Calculated properties

H_i in a-InGaZnO$_4$ (quench rate 270 K/ps), 168-atom cell, configuration 5, Fermi energy at the conduction band edge, ½H$_2$ reference | DD-PBE0 (remark: a learned potential made the glass; not checked against measurements; includes a lasting rearrangement of the glass) | formation energy E$_f$ at the most favorable site for OH with two neighboring trapped electrons at charge -1: -1.52 eV